Computed values

1. hydrogen interstitial (H_i) in a-In-Ga-Sn-O with In:Ga:Sn = 4:1:1, averaged across sites: HSE06 + transition-state theory with r2SCAN prefactors (remark: a learned potential made the glass; not checked against measurements; in r2SCAN it would probably ionise first at most sites) log10 k_hop(100 °C) in s⁻¹, minimum-Ea H migration between metal cations, defect charge -1 2.2, log10 k_hop(250 °C) in s⁻¹, minimum-Ea H migration between metal cations, defect charge -1 5.3, log10 k_hop(400 °C) in s⁻¹, minimum-Ea H migration between metal cations, defect charge -1 7.1
2. C interstitial near the Al2O3/4H-SiC(0001) interface, 0.7 Å into the amorphous Al2O3 from interface 1, the Si face, (0001), of 4H-SiC against Al2O3, bonded to 1 C + 3 Si at charge +2, bonded to 4 Si at charge -2: r2SCAN (remark: one site in one model; includes a wider rearrangement of the stack; the defect moves or rebonds away from this site; not converged with the cell's size; its depth differs with its charge; the same calculation in HSE06 missed its lab check) thermodynamic charge-state transition energy (+2/-2) measured from the valence band top of 4H-SiC 1.28 eV
3. Rh(100) surface reaction cyclo[CH2CH2CHCHCH]* → HCp* + H* (HCp = cyclopentadiene): harmonic transition-state theory on RPBE//rev-vdW-DF2 log10 k_fwd (s⁻¹) at 200 °C 9.9, log10 k_fwd (s⁻¹) at 300 °C 10.4, log10 k_fwd (s⁻¹) at 400 °C 10.7, base-10 logarithm of the per-site reverse rate constant in s⁻¹ at 300 °C and unit coverages 6.5
4. wurtzite AlN with Ca on 16.7% of the cation sites and Zr on 16.7% of the cation sites, (0001) film at -2% biaxial strain, one quasi-random Al32Ca8Zr8N48 cell, lowest unconstrained path found for polarization reversal in 48 formula units: r2SCAN (remark: not checked against measurements) ΔEsw (switching barrier) 36.8 meV per formula unit
5. zinc-blende InP (space group F-43m), P on In's site next to S on P's site, in its lowest form at each charge: r2SCAN lowest eigenvalue of the elastic dipole tensor in charge state +1, with the Fermi level at the VBM (positive for lattice expansion) -8.1 eV, intermediate principal component of the defect elastic dipole in charge state +1, Fermi energy at the valence-band maximum, positive for a defect that expands the host -8.1 eV, largest principal value of the elastic dipole tensor in charge state +1 with the Fermi level at the VBM (positive for lattice expansion) 9.0 eV
6. surface step Al(CH3)3Cl* + RuCl(CO)3* → Ru(CH3)Cl(CO)3* + Al(CH3)2Cl* on the Al/Ru-terminated (110) face of RuAl: harmonic transition-state theory on rev-vdW-DF2 (remark: this method missed its lab check on barriers; the barrier may be far too high, as the path may not begin at the reactant's lowest pose; only an estimate, as no saddle converged) log10 of the site-normalized forward rate constant in s⁻¹ at unit coverages, 200 °C 0.7, log10 of the site-normalized forward rate constant in s⁻¹ at unit coverages, 300 °C 3.0, log10 of the site-normalized forward rate constant in s⁻¹ at unit coverages, 400 °C 4.6, base-10 logarithm of the per-site reverse rate constant in s⁻¹ at 300 °C and unit coverages -4.9
7. Sb_3 cluster adsorbed on Cu(100), most stable configuration found, no reaction with the surface: PBEsol (remark: the same calculation in r2SCAN+rVV10 missed its lab check) Eb/n relative to isolated adatoms (positive = attractive) 0.04 eV, dissociation energy for loss of one atom as an isolated adatom -0.05 eV, E_bind per atom, free-atom reference (positive = stable) 4.06 eV
8. Al3Ta (space group I4/mmm), interstitial C next to a vacancy of Al, vacancy on the 2b Al site, D022 structure: RPBE + defect scattering theory (remark: not checked against measurements; only the initial slope, as a whole at.% may add far less; spin-orbit coupling would change it) orientationally averaged specific residual resistivity (dilute limit) 33.0 μΩ cm per at.%